Simulation summary

Formula & System & Functional & Remark & Result \\
\hline
H-passivated Si(100)-(2×1), each dimer atom bonded to one H & reaction Si-H* + Si(nPr)Cl3 → Si-Si(nPr)Cl2* + HCl (ligand exchange on a hydrogen-ended surface), cell cross-section 1.18 nm² parallel to the surface & r²SCAN+rVV10 & not checked against measurements & adsorption energy before reaction (negative if bound) -0.36 eV; reaction energy (from the separated reactants to the separated products) 0.51 eV; reaction energy (from the separated reactants to the adsorbed products, before desorption) 0.30 eV; desorption energy of the gaseous product 0.21 eV \\
low-cristobalite SiO$_{2}$(101) carrying 4.9 single silanol (≡Si–OH) sites per nm² & etch step (*O)3TiF + HCl(g) → (*O)2TiClF···*OH (HCl adding across the Ti-O back bond; Ti in place of the reacting Si atom), computational cell spanning 1.63 nm² in the surface plane & RPBE//r²SCAN+rVV10 & not checked against measurements & adsorption energy before reaction (negative if bound) -0.14 eV; reaction energy (from the separated reactants to the product) 0.14 eV; reaction energy (from the separated reactants to the product, at the best site found) -0.23 eV \\